Task: estimate the DFT-r2SCAN result for the Frank partial of interstitial type in cubic ZnSe (F-43m, #216) (Burgers vector 1/3⟨111⟩, line along ⟨110⟩, fault plane (111), lowest core structure found, dipole array with cores 20 Å apart) (remark: the same calculation in HSE06 missed its lab check).
Answer: highest occupied electronic state of the two cores, referenced to the bulk valence band edge (bulk Eg = 1.88 eV) 0.58 eV and lowest unoccupied level relative to the bulk VBM (over both cores, bulk band gap 1.88 eV) 1.69 eV